{"compound": "4H-carborundum", "system": "Pd_Si, 4H polytype, charge -1, spin 3/2, on the hexagonal site of Si, about C3v symmetry, nucleus: Si with 4 C at 1.87 to 1.89 Å, 6.18 Å from the atom with the most spin, mean of 3 alike", "method": "HSE06", "spin density integrated over the atom's Voronoi cell [electrons]": 0.004, "local p-channel spin population (PAW-sphere projection) [electrons]": 0.002}
{"compound": "amorphous oxide with a metal composition of In:Ga:Zn = 1:4:1", "system": "O atom (bonded to 3 Ga; 2.90 Å from the defect) at interstitial H (charge -1; as a hydroxyl; nearest metals Ga at 2.5 Å, Zn at 2.5 Å, Ga at 2.5 Å, Ga at 2.5 Å and Ga at 2.7 Å)", "method": "HSE06 on r2SCAN geometries", "remark": "such values missed their lab check; a learned potential made the glass; metals trap two of the electrons, and in HSE06 such forms are almost never as stable as charge +1; includes a lasting rearrangement of the glass", "¹⁷O quadrupole coupling C_Q (eQV_zz/h) [MHz]": -3.88}